{"compound": "CaCd2AsSb", "space_group": "P3m1", "method": "PBEsol", "lowest optical phonon at the zone centre (negative if imaginary) [cm⁻¹]": 53.98}